Calculated properties

Crystal	Case	Functional	Remark	mid-film polar off-centering as a proportion of bulk, measured along the bulk off-centering direction [%]	Absolute in-plane polar displacement of the cations with respect to the anions at mid-film [Å]	Polar displacement of cations relative to anions at the film center, toward the positive surface [Å]
vacuum-separated Hf0.5Zr0.5O2 (011) slab containing 8 cation planes and constructed from the non-centrosymmetric orthorhombic structure (space group Pca2_1)	polar axis c, Hf and Zr in alternate planes, with 3 × (O replaced by NH) on each face per 37 Å² cell	r2SCAN+rVV10	not checked against measurements; it may have no barrier to the lower form; only metastable	38	0.116	0.044